We ran DFT (r2SCAN) on LiTiNiAl [F-43m] and found that its crystallographic density Dx is 4.55 g/cm3, its energy relative to competing phases is -46 meV atom⁻¹ and its atomisation energy per atom is 4.11 eV atom⁻¹.

In the lab, Cu2ZnSiS4 (Pmn21) shows a density of 3.94 g/cm³ (orthorhombic wurtz-stannite, observed). We ran DFT-PBEsol on wurtz-stannite copper zinc silicon sulfide and found that its crystallographic density Dx is 4.13 g/cm3.

We ran r2SCAN+U on triclinic Li3Cr2O5 [P-1] and found that its crystallographic density Dx is 4.04 g/cm3 and its energy relative to competing phases is 25 meV atom⁻¹.

We ran DFT (r2SCAN) on trigonal CoBeB [P3_212] and found that its crystallographic density Dx is 5.84 g/cm3, its atomisation energy per atom is 5.03 eV atom⁻¹ and its electronic density of states at the Fermi level N(EF) is 0.03 per eV per atom.

When AgHgBr3 [Cc] is calculated with r2SCAN+rVV10, the crystallographic density Dx is 6.11 g/cm3, the energy relative to competing phases is 44 meV atom⁻¹ and the atomisation energy per atom is 2.13 eV atom⁻¹.

When cubic ordered Th3In0.5Al0.5 [Fm-3m] is calculated with DFT (r2SCAN), the crystallographic density Dx is 10.74 g/cm3, the energy relative to competing phases is 34 meV atom⁻¹, the atomisation energy per atom is 5.38 eV atom⁻¹ and the electronic density of states at the Fermi level N(EF) is 0.98 per eV per atom.

When monoclinic Mn2FeSn2 [C2/m] is calculated with DFT (r2SCAN), the crystallographic density Dx is 7.39 g/cm3, the atomisation energy per atom is 3.52 eV atom⁻¹ and the electronic density of states at the Fermi level N(EF) is 0.627 per eV per atom.

Measurements on LiAlSi2O6 (C2/c) find a density of 3.184 g/cm³ (α-spodumene). When α-spodumene (LiAlSi2O6) is calculated with DFT (r2SCAN), the crystallographic density Dx is 3.17 g/cm3 and the atomisation energy per atom is 6.18 eV atom⁻¹.